Calculations on trigonal Ga2Bi2Te5 [P-3m1, #164] with HSEsol yield a calculated band gap of 0.00 eV. Calculations on YBiS [P4/nmm] with WC yield a calculated band gap of 0.00 eV. Calculations on L12 Fe3Ga [Pm-3m, #221] (-1.5% axial strain in the [111] direction) with WC yield a calculated band gap of 0.00 eV. With r²SCAN, we obtain for V4Ta5 [I4/mmm] a calculated band gap of 0.00 eV. With HSE06, we obtain for Sn3P4 [P-43m] a calculated band gap of 1.53 eV. Calculations on monoclinic CaPbP2O8 [C2/c, #15] (lattice parameters set to CaGeP2O8 values) with r²SCAN yield a calculated band gap of 2.75 eV. With HSE06, we obtain for rhombohedral Ge3AsO4F3 [R3, #146] a calculated band gap of 5.23 eV. With HSE06, we obtain for tetragonal TaW2Mo5 [P42/mmc, #131] a calculated band gap of 0.00 eV. With TPSS, we obtain for hexagonal AlB2 [P6/mmm, #191] a calculated band gap of 0.00 eV. Calculations on orthorhombic Na2TeO4 [Cmcm, #63] with revTPSS yield a calculated band gap of 2.49 eV. With PBEsol+DMFT, we obtain for hexagonal CrNiGe [P63/mmc, #194] (remark: not the ground state) a calculated band gap of 0.00 eV. With OFR2, we obtain for tetragonal NbPd2Al [P4/mmm, #123] a calculated band gap of 0.00 eV. With r²SCANh, we obtain for rhombohedral HgCd3Se2Te2 [R3m, #160] (-2% (10-10) biaxial strain) a calculated band gap of 0.68 eV. Calculations on hexagonal LaYNi4Ga2 [P-6m2, #187] (+2.4% (0001) biaxial strain) with TPSS yield a calculated band gap of 0.00 eV. With r²SCAN, we obtain for cubic Cs2PbHgCl6 [Fm-3m, #225] (uniaxial ε_[111] = -3.6%, ε_⊥ = 0) a calculated band gap of 1.56 eV. Calculations on cubic Pb2AlNbO6 [Fm-3m, #225] (-1.2% axial strain in the [110] direction) with HSE06 yield a calculated band gap of 3.59 eV. With HSE06, we obtain for tetragonal W2SO5 [P4mm, #99] (shear strain of +3.6% between the [001] and [110] directions) a calculated band gap of 1.65 eV. Calculations on orthorhombic La2Hg6SiGe [Amm2, #38] with PBEsol yield a calculated band gap of 0.00 eV. Calculations on monoclinic Pb4Sn2S3Se3 [Cm, #8] (-0.5% (100) biaxial strain) with HSE06 yield a calculated band gap of 0.58 eV. Calculations on 15R-SiC [R3m, #160] (+0.8% axial strain in the [1-100] direction) with HSE06 yield a calculated band gap of 2.82 eV. Measurements on unstrained SiC (15R, R3m) find a band gap of 3.0 eV (indirect). With HSE06, we obtain for cubic K2CdZnF6 [Fm-3m, #225] a calculated band gap of 5.49 eV. Calculations on orthorhombic CuCd2GaTe4 [Pmn21, #31] with M11 yield a calculated band gap of 5.71 eV. With r²SCAN, we obtain for tetragonal Sr2Pd3ZnGe4 [P-4m2, #115] a calculated band gap of 0.00 eV. With vdW-DF3-opt1, we obtain for tetragonal BeCaO2 [I-42d, #122] ((001) in-plane biaxial strain of +1.5%, no out-of-plane cell relaxation) a calculated band gap of 4.73 eV.